Calculated properties

- HCl adsorbed on fluorinated wurtzite ZnO(0001), with 5.6 bridging F per nm², coverage 0.92 per nm², reacted: split into Cl (on Zn) and H (on O), 1 Cl-H bond opened: r2SCAN+rVV10 (remark: the slab has an unscreened polarization field) shortest Cl(adsorbate)-Zn(surface) bond length 2.33 Å, shortest H(adsorbate)-O(surface) bond length 0.97 Å
- clean W(110) surface, reaction C7H5O* + H2O → benzaldehyde + OH* at a full inhibitor layer of benzaldehyde (bound by benzaldehyde → C7H5O* + ½ H2; 2.0 per nm²), A = 1.48 nm² per cell: r2SCAN+rVV10 (remark: this method missed its lab check on layers' densities and losses) apparent activation energy relative to the separated reactants -0.05 eV, ΔE, separated reactants → adsorbed products -1.51 eV, ΔE, separated reactants → separated products 3.34 eV, ΔE_rxn (separated reactants → separated products, surface annealed) 3.01 eV, desorption energy of the gaseous by-product 4.85 eV
- reaction [Ni(OH)2(H2O)4](aq) ⇌ [Ni(OH)3(H2O)3]⁻(aq) + H⁺(aq): LC-ωPBE-D3(BJ)/SMD//B3LYP-D4 with no outer waters and a literature proton hydration energy (remark: the same calculation in ωB97M-V/SMD missed its lab check; the method's mean absolute error on like measurements is 4.1 log units) pKa value at 25 °C 17.7
- AlN (#186), ordered Sc-for-Al substitution (1 per 4 Al sites), wurtzite phase, neutral P3m1 Al3ScN4 cell with complete (0001) layers of Sc, sheared on the (10-10) plane in the [-12-10] direction, remaining stresses relaxed to zero: DFT-r2SCAN Al-N bond length (most elongated bond of this type) under a shear strain of 0% 1.928 Å, Al-N bond length (most elongated bond of this type) under a shear strain of 1.4% 1.933 Å, Al-N bond length (most elongated bond of this type) under a shear strain of 3.5% 1.939 Å, Al-N bond length (most elongated bond of this type) under a shear strain of 7% 1.950 Å, Al-N bond length (most elongated bond of this type) under a shear strain of 10.5% 1.961 Å, Al-N bond length (most elongated bond of this type) under a shear strain of 14% 1.971 Å
- amorphous SiO2 functionalized with Si-CH3 at 4.1 groups per nm², etch step (*O)2Si(CH3)2 + HF(g) + H2O(g) → (*O)2SiF(CH3) + CH4(g) + H2O(g) (HF replacing CH3, with H2O as the proton's relay), at the Si atom initially bonded to two O (1.64, 1.65 Å) and two C (1.84, 1.85 Å), 1.85 Å bond cleaved, 1.45 nm² surface cell: HSE06-D3(BJ)//r2SCAN+rVV10 (remark: may include the release of crowding strain; one patch of a glass that a learned potential made; one site of one small amorphous model) theoretical electronic gap of the thin product slab (surface states included, no gas-phase products present) 7.46 eV, position of the slab's highest occupied electronic level after the step and loss of any gaseous product (vacuum level set to zero) -8.58 eV, vacuum-aligned lowest unoccupied level of the product slab, free of gaseous products -1.13 eV
- gas-phase protolysis Cu(iPr-amd) + N2H4 → Cu(NH2NH) + HiPr-amd, HiPr-amd: N,N'-diisopropylacetamidine, iPr-amd: N,N'-diisopropylacetamidinate: PBE0-D3(BJ)//ωB97X-D3(BJ) (remark: the same calculation in ωB97M-V missed its lab check on activation energies; the saddle lies below the separated products) enthalpy of the singlet transition state relative to the separated reactants at 298 K -85.7 kJ/mol
- Ga dangling bond (backed by three N) with added Cl near the interface of SiO2 on the polar faces of GaN, distance from interface 1 0.7 Å, within GaN, (0001) Ga-face in contact with SiO2: TASK (remark: one site in one model; one charge is only metastable; a lower structure may be missing; the passivant also bonds to other atoms; the passivant doesn't stay bonded at the defect; the defect moves or rebonds away from this site; the same calculation in HSE06 missed its lab check) ε(+2/+1) − E_VBM, GaN -0.63 eV, ε(+2/0) − E_VBM, GaN -0.61 eV
- bare NiAl(110) surface, surface Al atom (bonded to 6 Ni and 2 Al, and to C and Al of the adsorbate; 0.3 Å above the adsorbate-free surface's top heavy atom) beside intact adsorbed AlEt3, surface coverage 1.08 nm⁻²: r2SCAN+rVV10 shortest Al-Ni bond distance 2.49 Å, longest Al–Ni bond length 2.75 Å, length of the Al–Al bond 2.89 Å, r(Al_surf–C_ads) 2.19 Å, bond length from surface Al to adsorbate Al 2.70 Å
- 3-atom Ir nanocluster on a single-layer 1T-PtSe2 nanosheet, most stable structure located, not reacted with the substrate: DFT-PBEsol (remark: the same calculation in r2SCAN+rVV10 missed its lab check; rests on an intact structure that is metastable against reacting with the surface) binding energy per atom relative to isolated adatoms (positive = bound) 1.30 eV, energy cost of splitting off one atom as an isolated adatom 2.46 eV, E/atom above the bulk metal 3.31 eV, E_bind per atom, free-atom reference (positive = stable) 5.07 eV
- Se_ad on free-standing monolayer PdSe2 (pentagonal): r2SCAN+rVV10 charge state with the lowest formation energy at midgap E_F 0.00 e
- monoclinic HfO2 (#14), Cr_{i}: DFT-HSE06 (remark: a lower state may be missing; less sure for a partly filled d or f shell; the host's gap may be too narrow; this method missed its lab check) (+4/+3) transition level above the valence band 0.55 eV, (+4/+3) transition level below the conduction band 5.13 eV, (+3/+2) triple donor level above the valence band 2.00 eV, (+3/+2) triple donor level below the conduction band 3.68 eV, (+2/+1) double donor level above the valence band 3.87 eV, (+2/+1) double donor level below the conduction band 1.82 eV
- c-BAs, Ta_{i}: G0W0@r2SCAN + r2SCAN relaxation energies (remark: a lower state may be missing; spin-orbit coupling matters here, and is left out; less sure for a partly filled d or f shell; a charge may not be stable; not converged with the cell's size; not checked against measurements) (+2/+1) double donor level above the valence band 0.24 eV
- amorphous SiC:H dielectric whose H atomic fraction is 42% (represented by Si40C44H60), reaction Si-C + H2O → Si-OH + H-C of one molecule with one Si-C bond, single typical site, bond length 1.88 Å, first shell of target Si: 4 C, of leaving C: 2 H and 2 Si, angles to the bond at C: 107°, 108°, 111°: rev-vdW-DF2 on r2SCAN+rVV10 geometries (remark: not checked against measurements; the glass is a bond-switching model) energy of the pre-reaction complex relative to the gas-phase molecule and the bare glass -0.39 eV
- interstitial H near the amorphous-SiO2-on-amorphous-InGaZnO4 interface (model 2), site in a-SiO2 at 4.0 Å from interface no. 2, bound to 1 O in the +1 state and to 1 Si in the -1 state: TASK (remark: one site in one model; a metastable level in HSE06; the same calculation in HSE06 missed its lab check) E(0/-1) − E_V, with E_V of amorphous InGaZnO4 1.98 eV
- p(2×1)-O/Mo(110) (0.5 ML, threefold hollow), surface O atom (bonded to 3 Mo, and to Si of the adsorbate; 0.1 Å above the adsorbate-free surface's top heavy atom) beside intact adsorbed SiF4, surface coverage 0.89 nm⁻²: r2SCAN+rVV10 (remark: partly dissociated, with a bond stretched by over 18%; at best metastable, as a reacted form is lower) shortest O-Mo bond distance 2.11 Å, longest O–Mo bond length 2.20 Å, r(O_surf–Si_ads) 1.72 Å
- clean Co(0001) surface, bis(cyclopentadienyl)cobalt adsorbed on a full inhibitor layer of acetylacetone (enol) (bound by Hacac → C5H7O2* + ½ H2; 2.7 per nm²), A = 1.47 nm² per cell: transition-state theory on optB88-vdW//r2SCAN+rVV10 (remark: not checked against measurements; with estimated vibrations) Arrhenius activation energy of molecular desorption at 250 °C 0.65 eV, 150 °C rate constant for desorption as the intact molecule, as log10(k/s⁻¹) 8.7, 250 °C rate constant for desorption as the intact molecule, as log10(k/s⁻¹) 10.2, 350 °C rate constant for desorption as the intact molecule, as log10(k/s⁻¹) 11.2
- amorphous Si3N4 with 4.3 NH2 and 4.3 NH per nm², etch step (*N)3Si(NH2) + H2O(g) → (*N)2Si(NH2)(OH) + *NH (H2O breaking the Si-N back bond), at the Si that starts bonded to N at 1.73, N at 1.73, N at 1.79 and N at 1.79 Å, whose 1.79 Å bond breaks, 1.16 nm² cell: r2SCAN+rVV10 (remark: its edge-sharing tetrahedra may be unusually reactive; one patch of a glass that a learned potential made; one site of one small amorphous model; the surface is metastable, as it has a lower form) outward supercell dipole with surface-bound products minus that of the starting surface 0.06 e Å
- amorphous Ga-Zn oxide (Ga:Zn = 5:1), O atom (neighbours Ga at 1.81 Å (which has 3 O), Ga at 1.86 Å (4 O), Zn at 2.03 Å (3 O); 2.88 Å from the defect) at an O vacancy (charge +1; the missing O was bonded to 3 Ga; nearest metals Ga at 1.6 Å, Ga at 1.7 Å, Ga at 2.6 Å, Ga at 3.3 Å and Ga at 3.4 Å): DFT-r2SCAN (remark: a learned potential made the glass; the structure isn't a minimum in HSE06; this form is never the stable one in HSE06) s-channel spin population in the atom's projector augmented-wave sphere 0.004 electrons, p spin population ρ_p inside the atom's PAW sphere 0.107 electrons
- hydroxyl-terminated α-Al2O3(0001) (15.3 μ-OH/nm²), band of the C-H stretch of CH bonded to two C and Hf (the higher in wavenumber of 2 such; 4 modes per cell) at the reacting site after the step O-H* + Hf(MeCp)2Me(OMe) → O-Hf(MeCp)2(OMe)* + CH4, in-plane cell area of 1.4 nm²: r2SCAN+rVV10 (remark: not checked against measurements; the product may have lower forms) infrared intensity per cell for polarization perpendicular to the surface 5.0 km/mol
- gaseous Mo(C2H4)(CO)2⁺, doublet, cation of: dicarbonyl(ethylene)molybdenum: ωB97X-D3(BJ) (remark: a ground state's spin is unsure) Mo partial atomic charge (Hirshfeld) 0.76 e, Hirshfeld charge on the C2H4 ligand 0.12 e, Hirshfeld charge on each CO ligand 0.06 e, Hirshfeld spin density on Mo 0.85, Hirshfeld spin population on the ethylene ligand 0.03, ρ_spin per CO ligand (Hirshfeld) 0.06
- a-InGaZnO4 cooled at a rate of 3 × 10¹² K/s, O atom (bonded to 1 Ga and 2 Zn; 3.35 Å from the defect) at interstitial H (charge -1; as a hydroxyl; nearest metals Ga at 2.5 Å, Zn at 2.5 Å, In at 2.6 Å, In at 2.6 Å and Zn at 3.3 Å): LAK on r2SCAN geometries (remark: such values missed their lab check; a learned potential made the glass; it may ionize in a larger cell; metals trap two of the electrons, and in HSE06 such forms are almost never as stable as charge +1) ¹⁷O NMR quadrupolar coupling parameter C_Q 2.82 MHz
- gas-phase EI fragmentation pathway SbH2F + e⁻ → SbH2 + F⁺ + 2e⁻: r2SCAN-D4//ωB97X-D3(BJ) (remark: not checked against measurements) thermochemical onset at 0 K 21.81 eV
- COOH on Si-terminated RhSi(011) in the MnP structure, indexed with b < a < c: RPBE//rev-vdW-DF2 (remark: the same calculation in rev-vdW-DF2 missed its lab check) formation energy E_f with respect to gaseous H2O, CH4 and H2 1.98 eV
- clean Ru(0001) surface, reaction [C4H9S]* + AlCl3 → Cl* + [C4H9S]AlCl2 at a full inhibitor layer of butanethiol (bound by BuSH → C4H9S* + ½ H2; 5.7 per nm²), A = 1.57 nm² per cell: rev-vdW-DF2//r2SCAN+rVV10 (remark: not checked against measurements) ΔE, separated reactants → adsorbed products 0.91 eV